Computed values

| compound | space group | system | theory | remark | work function [eV] |
|---|---|---|---|---|---|
| CrFe2NiTi4 (11-20) | R3m, No. 160 | 8.5 Å thick | DFT (PBE) | doubtful | 4.4 |